DFT results

1. MgIr2Se4 in Fd-3m: DFT-HSE06 computed band gap 1.84 eV
2. 2H-molybdenum(IV) selenide: DFT-HSE06 computed band gap 1.47 eV; vs lab value: band gap 1.1 eV (indirect)
3. Zn4Sn2SeS3Cl8 in P2/c: DFT-r2SCAN computed band gap 1.59 eV
4. Ba3SrGa3Al3O12Te in R3c: DFT-HSE06 computed band gap 3.33 eV